Computed values

r2SCAN predicts that Ba$_{2}$CaCdC$_{4}$O$_{12}$ (Pm) (remark: doubtful) has a hole effective mass (harmonic mean over directions) of 2.622 mₑ. PBEsol predicts that Na2AgAsS4 (I-4) has a hole effective mass (harmonic mean over directions) of 2.343 mₑ, a G$_{VRH}$ of 10.23 GPa, a Young's modulus (Voigt–Reuss–Hill average) of 27.64 GPa, an elastic tensor component C$_{11}$ of 57.54 GPa and an elastic tensor component C$_{12}$ of 29.19 GPa. r2SCAN gives BaRaPd2O6 (P3m1) (remark: doubtful) a hole effective mass (harmonic mean over directions) of 2.096 mₑ. PBEsol predicts that AgBiF$_{4}$ (P4/mmm) (remark: doubtful) has a hole effective mass (harmonic mean over directions) of 4.673 mₑ. TASK predicts that Mg$_{2}$ZrO$_{4}$ (Imma) (remark: doubtful) has a hole effective mass (harmonic mean over directions) of 1.971 mₑ. PBEsol predicts that Al$_{2}$TaAsO$_{8}$ (Cmmm) has a hole effective mass (harmonic mean over directions) of 1.614 mₑ, a G$_{VRH}$ of 132.4 GPa, a Young's modulus (Voigt–Reuss–Hill average) of 332.0 GPa, an isotropic Poisson ratio (VRH) of 0.253 and a longitudinal sound speed in the polycrystalline material of 8.004 km s⁻¹. PBEsol gives MgPb$_{3}$O$_{4}$ (P$\bar{4}$3m) a hole effective mass (harmonic mean over directions) of 1.006 mₑ. mBEEF gives AgHSe (Aem2) a hole effective mass (harmonic mean over directions) of 0.500 mₑ. LDA gives HfZr4S3Se7 (P3m1) (remark: doubtful: the gap is so narrow that the bands may be inverted) a hole effective mass (harmonic mean over directions) of 0.248 mₑ. r2SCAN predicts that Sm$_{6}$IrO$_{12}$ (R$\bar{3}$) (remark: doubtful: the cell isn't fully relaxed) has a hole effective mass (harmonic mean over directions) of 3.424 mₑ and a largest local spin magnetic moment μ$_{spin}$ of 4.876 Bohr magnetons. mTASK predicts that LaThN$_{2}$I (P2$_{1}$/m) (remark: doubtful) has a hole effective mass (harmonic mean over directions) of 1.464 mₑ. r2SCAN gives Cs$_{2}$AlBr$_{5}$ (P4/mmm) (remark: doubtful) a hole effective mass (harmonic mean over directions) of 1.315 mₑ. r2SCAN+rVV10 gives Cs$_{4}$Li$_{4}$PoTe$_{3}$ (I4mm) a hole effective mass (harmonic mean over directions) of 0.748 mₑ. PBEsol predicts that K2CaIBr3 (Cm) (remark: doubtful) has a hole effective mass (harmonic mean over directions) of 1.258 mₑ. PBEsol+D3 gives Mg$_{2}$HgS$_{3}$ (Cc) (remark: doubtful) a hole effective mass (harmonic mean over directions) of 0.549 mₑ. PBEsol predicts that ZnTlAs$_{3}$O$_{6}$ (R3) (remark: doubtful) has a hole effective mass (harmonic mean over directions) of 1.146 mₑ. TASK predicts that ordered Cd$_{0.5}$Hg$_{0.5}$S$_{0.25}$Se$_{0.75}$ (P3m1) has a hole effective mass (harmonic mean over directions) of 0.204 mₑ. PBEsol gives RbTlO$_{2}$ (R$\bar{3}$m) (remark: doubtful) a hole effective mass (harmonic mean over directions) of 1.220 mₑ. PBEsol gives MgCd$_{2}$C$_{3}$N$_{6}$ (C2/m) a hole effective mass (harmonic mean over directions) of 0.869 mₑ, a G$_{VRH}$ of 26.47 GPa, a Young's modulus (Voigt–Reuss–Hill average) of 72.92 GPa, a highest Γ-point phonon frequency of the simulation cell of 2073 cm⁻¹, a mixing enthalpy with respect to R$\bar{3}$m MgCN$_{2}$ and R$\bar{3}$m CdCN$_{2}$ of 3.399 meV/atom and an isotropic Poisson ratio (VRH) of 0.377. r2SCAN+rVV10 gives Mg$_{3}$Sb$_{2}$O$_{8}$ (R$\bar{3}$m) (remark: doubtful) a hole effective mass (harmonic mean over directions) of 0.968 mₑ. PBEsol gives Sr$_{4}$H$_{5}$F$_{3}$ (P$\bar{4}$3m) a hole effective mass (harmonic mean over directions) of 0.999 mₑ, a G$_{VRH}$ of 29.82 GPa, a Young's modulus (Voigt–Reuss–Hill average) of 74.65 GPa, a highest Γ-point phonon frequency of the simulation cell of 951.9 cm⁻¹, a mixing enthalpy with respect to Fm$\bar{3}$m SrF$_{2}$ and Fm$\bar{3}$m SrH$_{2}$ of 1.327 meV/atom and an isotropic Poisson ratio (VRH) of 0.252. r2SCAN+rVV10 gives PtTeF$_{2}$ (P2$_{1}$/m) a hole effective mass (harmonic mean over directions) of 0.727 mₑ. r2SCAN gives YCuOTe (P4/nmm) (remark: doubtful) a hole effective mass (harmonic mean over directions) of 0.467 mₑ. PBEsol gives Pb2Zn4S5Se (R3m) a hole effective mass (harmonic mean over directions) of 0.504 mₑ.